Simulation summary

Formula, Symmetry, Theory, Magnetic moment per atom [μ_B/atom]
CdIn4As4Se, R3m, r²SCAN, 0.00
AgGaSnSe4, I-4, HSE06+D3, 0.00
Cu2TeSe2, C2/m, r²SCAN+rVV10, 0.00
Ba5SbI4, I4/m, r²SCAN, 0.00
indium oxybromide (InOBr), Pmmn, r²SCAN+rVV10, 0.00
V2InC, P63/mmc, r²SCAN, 0.00
LaCu2Ge2, I4/mmm, r²SCAN, 0.00
LiV4O10, Pmn21, r²SCAN+U, 0.00